DFT results

titanium molybdenum nitride Ti12Mo4N15 in Fmm2 by DFT-r2SCAN → G-modulus 184 GPa, Young's modulus (Y) 460 GPa
cerium scandium nitride Ce3Sc4N8 in R-3m by DFT-r2SCAN → G-modulus 92 GPa, Young's modulus (Y) 234 GPa